First-principles data

PBE run on intermetallic Li₃Al₂ [R3̄m] finished: ΔEf = -0.19 eV per atom
r2SCAN run on vanadium nickel silicide VNiSi [Pnma], spin polarisation off finished: volume = 12.0 Å³/atom
PBE run on Mg₄MoSiO₉ [P4̄m2] finished: total magnetic moment per atom = 0.00 μ_B/atom
PBE run on rubidium platinum boride RbPt₃B₂ [P6/mmm] finished: density = 12.48 g/cm^3, energy above the convex hull of competing phases = 37 meV atom⁻¹, atomization energy per atom = 5.14 eV per atom, N(EF) = 0.24 per eV per atom
r2SCAN run on intermetallic GdZnGa [P6₃/mmc] finished: G-modulus = 54.6 GPa, E-modulus = 132 GPa
PBE run on lanthanum cobalt silicide LaCoSi [P4/nmm] finished: total magnetic moment per atom = 0.11 μ_B/atom
r2SCAN+U run on calcium manganese scandium oxide Ca₂Mn₂ScO₇ [P1] finished: volume = 10.9 Å³/atom
r2SCAN run on PaCAs [P4/nmm] finished: total magnetic moment per atom = 0.00 μ_B/atom
r2SCAN run on intermetallic LaAu [Pnma] finished: volume = 27.6 Å³/atom
a learned potential, harmonic, on a structure that the potential relaxed and DFT didn't run on rubidium copper carbide Rb₃CuC₄ [R3̄m] finished: frequency of the softest zone-centre optic mode with a machine-learning interatomic potential (negative when imaginary) = 63 cm^-1, maximum phonon frequency at Γ from a machine-learned interatomic potential (no NAC) = 1901 cm^-1, lowest vibrational wavenumber among modes that double the unit cell (machine-learned force field, negative when imaginary) = 15 cm^-1, largest imaginary phonon frequency from a machine-learning potential (given as negative, 0 if none) = 0 cm^-1, highest phonon frequency from a machine-learned interatomic potential = 1902 cm^-1, average vibrational frequency calculated with a machine-learned force field = 316 cm^-1
HSE06 run on lead copper oxide PbCuO₂ [Imma] finished: total magnetic moment per atom = 0.00 μ_B/atom
r2SCAN+rVV10 run on thallium silver copper telluride Tl₂AgCuTe₂ [P4/nmm] finished: ΔEf = -0.18 eV per atom
r2SCAN run on Ca₂MgMn₂As₂O₂ [I4/mmm] finished: calculated direct band gap = 1.06 eV
PBE run on Mn2F5 [P-1] finished: maximum atomic magnetic moment μ_max = 3.83 μ_B, magnetisation μ0M = 0.00 T, energy gain of the FM state over the most stable alternative spin configuration = -16 meV per magnetic atom
r2SCAN run on lithium mercury sulfide Li₂HgS₂ [P4̄m2] finished: ΔEf = -0.96 eV per atom
r2SCAN+rVV10 run on cesium tantalum arsenide CsTaAs₂ [C2/c] finished: calculated bandgap energy = 0.05 eV
r2SCAN+rVV10 run on Y(OH)2F [P-1] finished: volume = 9.7 Å³/atom
r2SCAN run on rubidium titanium hydride RbTiH₄ [P4̄m2] finished: volume = 14.2 Å³/atom
r2SCAN+U run on sodium nickel iron fluoride NaNiFeF₆ [R3] finished: ΔEf = -2.61 eV per atom
r2SCAN run on Na₅Au(CO₃)₃ [P1̄] finished: volume = 13.0 Å³/atom
r2SCAN+rVV10 run on BaZr(BO₃)₂ [P6₃/m] finished: B0 = 104 GPa
HSE06 run on cubic CsPbF3 [Pm-3m] finished: calculated bandgap energy = 3.71 eV
HSEsol run on CuSiB₆ [Pbca] finished: calculated bandgap energy = 1.78 eV
r2SCAN+D4 run on SbBO₃ [Cc] finished: volume = 13.4 Å³/atom
r2SCAN+rVV10 run on CsEuBr3 [Pnma] (remark: the magnetic order is undecided) finished: maximum atomic magnetic moment μ_max = 6.89 μ_B, magnetisation μ0M = 0.42 T, energy gain of the FM state over the most stable alternative spin configuration = 1 meV per magnetic atom
r2SCAN+rVV10 run on silver niobium selenide Ag₃NbSe₄ [I4̄2m] finished: total magnetic moment per atom = 0.00 μ_B/atom
r2SCAN run on GdOs3B [P63/mmc] finished: maximum atomic magnetic moment μ_max = 7.08 μ_B, magnetisation μ0M = 0.99 T, absolute spin polarisation at the Fermi level = 17 %, energy gain of the FM state over the most stable alternative spin configuration = 26 meV per magnetic atom
r2SCAN run on calcium ruthenium rhodium silicide CaRuRh₂Si₂ [Imma] finished: ΔEf = -0.83 eV per atom
HSE06 run on Cs3SbS2F4 [P1] finished: calculated bandgap energy = 2.53 eV
r2SCAN run on RbTlSnSe4 [I222] finished: total magnetic moment per atom = 0.00 μ_B/atom
PBEsol with Hubbard-I f levels run on samarium thallium silicide Sm₇Tl₆Si₂ [Cmmm] finished: calculated Hubbard-I band gap, where it vanishes or is determined by a 4f level = 0.0 eV
r2SCAN run on BaSrTaMoO₆ [F4̄3m] finished: volume = 13.5 Å³/atom